Formula & Space group & System & experiment & Functional & Remark & Specific surface energy [J/m^2] \\
\hline
In2Ga2AlP5 & R3m & (11-20) slab, 4.0 Å thick film & - & MACE-MPA-0 (machine-learned potential) & - & 0.56 \\
CsCl-type cesium iodide & - & (110) slab, 13.2 Å thick film & - & GGA-PBE & - & 0.10 \\
alpha-scandium & - & (0001) slab, 5.1 Å thick film & - & GGA-PBEsol & - & 1.30 \\
lanthanum yttrium oxide & P3m1 & (11-20) slab, 7.6 Å thick film & - & vdW-DF-cx & doubtful: it includes the strain energy of another functional's geometry & 1.30 \\
scheelite-type zirconium germanate & - & (001) slab, 10.7 Å thick film & - & GGA-PBE & - & 0.85 \\
3R-calcium disilicide & R-3m & (11-20) slab, 5.7 Å thick film & - & WC & doubtful: it includes the strain energy of another functional's geometry & 1.07 \\
MnP-type chromium monophosphide & Pnma & (010) slab, 9.1 Å thick film & - & GGA-PBEsol & doubtful & 2.45 \\
wurtzite gallium(III) arsenide & P63mc & (10-10) slab, 17.5 Å thick film & GaAs (zinc-blende, F-43m): surface energy 0.86 J/m² ((110) face) & GGA-PBE & - & 0.48 \\
TaMoC2 & P-6m2 & (11-20) slab, 5.9 Å thick film & - & r²SCAN & - & 3.11 \\
ordered Zr0.5Ti0.5O2 & I-4m2 & (100) slab, 3.9 Å thick film & - & rigid-ion Morse (force field) & - & 1.69 \\
cubic cadmium telluride & - & (110) slab, 7.0 Å thick film & - & RPBE+D3 & doubtful: it includes the strain energy of another functional's geometry & 0.37 \\
FeB-type YNi & Pnma & (001) surface, 8.1 Å film & - & GGA-PBE & doubtful: it includes the strain energy of another functional's geometry & 1.31 \\
PtPd2Hg & C2/m & (010) slab, 7.3 Å thick film & - & MACE-MPA-0 (machine-learned potential) & - & 1.27 \\
C49 TiSi2 & Cmcm & (001) surface, 7.2 Å film & - & LDA & doubtful: it includes the strain energy of another functional's geometry & 2.00 \\
cubic lithium iodide & - & (001) slab, 8.9 Å thick film & - & MACE-MPA-0 (machine-learned potential) & - & 0.10 \\
NiAs-type titanium arsenide & P63/mmc & (11-20) slab, 7.2 Å thick film & - & GGA-PBE & doubtful: it includes the strain energy of another functional's geometry & 1.30 \\
TiIrO4 & Cmmm & (010) surface, 12.9 Å film & - & MACE-MPA-0 (machine-learned potential) & - & 0.57 \\
TiGeSi & C2/c & (001) slab, 4.4 Å thick film & - & GGA-PBEsol & doubtful: it includes the strain energy of another functional's geometry & 1.78 \\
Cs2LiCl3 & Cmcm & (110) slab, 8.4 Å thick film & - & GGA-PBE & - & 0.15 \\
Ta2WSi6 & C222 & (001) slab, 19.6 Å thick film & - & r²SCAN & doubtful: it includes the strain energy of another functional's geometry & 2.33 \\
MgAg3 & I4/mmm & (100) slab, 8.1 Å thick film & - & EAM (force field) & - & 0.80 \\
cubic barium fluoride & Fm-3m & (111) slab, 7.2 Å thick film & surface energy 0.28 J/m² ((111) face, extrapolated to 0 K, cleavage or contact angle) & WC & - & 0.36 \\
ordered Mg0.5Cd0.5Se & P3m1 & (11-20) slab, 8.6 Å thick film & - & PBE+D3(BJ) & doubtful: it includes the strain energy of another functional's geometry & 0.48 \\
ordered Ba0.5Sr0.5F2 & R-3m & (11-20) slab, 6.4 Å thick film & - & GGA-PBE & - & 0.46 \\
titanium monophosphide & P63/mmc & (11-20) slab, 5.2 Å thick film & - & PET-MAD-S 1.6 (machine-learned potential) & - & 1.85 \\
CoAgCu & I4mm & (110) slab, 7.4 Å thick film & - & MACE-MPA-0 (machine-learned potential) & - & 1.13 \\
CaMn5S6 & C2/m & (100) surface, 5.5 Å film & - & GGA-PBE & not the ground state & 0.68 \\
HfPtSi2 & Pmn21 & (100) surface, 4.1 Å film & - & GGA-PBE & - & 1.17 \\
rock-salt hafnium mononitride & - & (001) slab, 11.3 Å thick film & - & GGA-PBEsol & doubtful: it includes the strain energy of another functional's geometry & 1.71 \\
PaPt3 & P63/mmc & (0001) slab, 10.1 Å thick film & - & GGA-PBEsol & - & 1.54 \\
MoAl2 & Cmmm & (010) slab, 6.1 Å thick film & - & SevenNet-l3i5 (machine-learned potential) & - & 1.94 \\
beta-tin & - & (110) slab, 6.2 Å thick film & Sn (I41/amd): mean surface energy 0.685 J/m² (at the melting point) & GGA-PBE & doubtful: it includes the strain energy of another functional's geometry & 0.56 \\